DFT results

| Crystal | Space group | Method | ΔH_f [eV atom⁻¹] |
|---|---|---|---|
| Al4GeC4 | P63mc | r2SCAN | 0.1 |
| NaCa2ScO4 | I4/mmm | r2SCAN | -3.1 |